Task: estimate the RPBE//rev-vdW-DF2 result for the reaction SiF3* → SiF2* + F* on Mo(111).
Answer: energy barrier for the surface reaction from the adsorbed initial state 0.41 eV

Task: estimate the HSE06 result for W on the As site (WAs) in monoclinic arsenic selenide (As2Se3) [C2/m, No. 12] (4i Wyckoff site, 6 Se neighbours, mean distance 2.68 Å) (remark: spin-orbit coupling matters here, and is left out; less sure for a partly filled d or f shell; a charge may not be stable; this method missed its lab check).
Answer: (-/4-) level relative to the valence band maximum 0.97 eV and (-/4-) level's depth below the conduction band minimum 0.05 eV

Q: What does RPBE + Boltzmann transport with electron-phonon scattering give for L12 PdCu3 [Pm-3m] (remark: the same calculation in r2SCAN missed its lab check on Hall coefficients for a constant mean free path)?
A: The low-field Hall coefficient R0 at T = 295 K is -0.822 ×10⁻¹⁰ m³/C and the 295 K carrier Hall mobility (phonon scattering only) is 25 cm² V⁻¹ s⁻¹.

Task: estimate the r2SCAN result for an O atom (bonded to 3 In; 3.53 Å from the defect) at an O vacancy (charge 0; the missing O was bonded to 1 In, 1 Ga and 2 Zn; nearest metals Ga at 1.8 Å, Zn at 1.9 Å, Zn at 2.4 Å, In at 2.5 Å and In at 3.4 Å) in amorphous multicomponent oxide with In, Ga and Zn cations in a mole ratio of 3:1:2 (remark: not checked against measurements; a learned potential made the glass; with the core hole its sign may differ).
Answer: initial-state contribution to the O 1s binding energy shift from the average over O atoms in the defect-free film -0.47 eV and initial-state ΔBE(O 1s) vs. the same atom without the defect -0.05 eV

Q: What does HSE06 ΔSCF on r2SCAN geometries give for an O atom (neighbours Ga at 1.85 Å (which has 4 O), Ga at 1.93 Å (4 O), Ga at 2.05 Å (5 O)) in amorphous multicomponent oxide with In, Ga and Zn cations in a mole ratio of 1:3:2 (undefected host, quenched structure no. 2) (remark: not checked against measurements; a learned potential made the glass)?
A: The O 1s BE shift vs. mean O BE of the defect-free film is 0.45 eV.

Q: What does harmonic transition-state theory on r2SCAN+rVV10//rev-vdW-DF2 give for the reaction Ta(CH3CH(CH2)CH3)Cl4* → TaCl4* + CH3CH(CH2)CH3* on Al-terminated Al3Ta(110) (remark: the same calculation in rev-vdW-DF2 missed its lab check on barriers)?
A: The log10(kf/s⁻¹) at 200 °C is 5.2, the log10(kf/s⁻¹) at 300 °C is 6.5 and the log10(kf/s⁻¹) at 400 °C is 7.5.

Task: estimate the ωB97M-V//ωB97X-D3(BJ) result for the gas-phase dissociation AlH2(vinyl)⁺ → AlH2 + C2H3⁺ (remark: not checked against measurements).
Answer: energy of dissociation at 0 K 3.11 eV

Task: estimate the ωB97X-D3(BJ) result for gaseous OsCl3 (name: osmium trichloride).
Answer: ω_harm (mode 1 of 6, numbered by increasing wavenumber) 52 cm-1, ω_harm (mode 2 of 6, numbered by increasing wavenumber) 97 cm-1, ω_harm (mode 3 of 6, numbered by increasing wavenumber) 101 cm-1, ω_harm (mode 4 of 6, numbered by increasing wavenumber) 406 cm-1, ω_harm (mode 5 of 6, numbered by increasing wavenumber) 415 cm-1 and ω_harm (mode 6 of 6, numbered by increasing wavenumber) 442 cm-1

Task: estimate the r2SCAN + Boltzmann transport with a constant relaxation time result for tetragonal niobium palladium phosphide Nb5Pd4P4 [I4/m, No. 87] (r2SCAN-relaxed structure) (remark: this method missed its lab check on Hall coefficients for a constant mean free path).
Answer: weak-field ordinary Hall coefficient at 295 K with the magnetic field along the a axis 0.814 ×10⁻¹⁰ m³/C, weak-field ordinary Hall constant at 295 K for a c-axis field (positive if hole-like) 9.97 ×10⁻¹⁰ m³/C and low-field ordinary Hall constant at 295 K, averaged over field directions (positive if hole-like) 3.87 ×10⁻¹⁰ m³/C

Q: What does HSE06 on r2SCAN geometries give for an In atom (with a share of the trapped electrons; neighbours O at 2.05, 2.15 and 2.28 Å; nearest metal In at 2.88 Å; 1.3 Å from the defect) at an O vacancy (charge 0; the missing O was bonded to 3 In; nearest metals In at 1.3 Å, In at 1.9 Å, In at 2.5 Å, In at 3.6 Å and In at 3.6 Å) in amorphous multicomponent oxide with In, Ga and Zn cations in a mole ratio of 10:1:1 (remark: such values missed their lab check, which had only other elements; a learned potential made the glass; includes a lasting rearrangement of the glass)?
A: The indium-115 quadrupolar coupling C_Q is 323 MHz and the electric field gradient asymmetry parameter is 0.36.

Q: What does PBEsol give for the band of the bend of OH bonded to Hf (the higher in wavenumber of 2 such; one mode per cell) at the reacting site after the step O-H* + HfI4 → O-HfI3* + HI on hydroxyl-terminated monoclinic HfO2(-111) with 2.3 terminal and 2.3 bridged OH per nm² (1.3 nm² per periodic cell) (remark: not checked against measurements; the product may have lower forms)?
A: The infrared intensity per cell for polarization perpendicular to the surface is 1.1 km/mol.

Task: estimate the scalar-relativistic LDA result for a pair of neutral Fe and Ga atoms in vacuum (lowest-energy state found, with respect to the isolated atoms) (remark: not checked against measurements).
Answer: interaction energy at a separation of 2 Å -2.158 eV and interaction energy at a separation of 2.2 Å -2.678 eV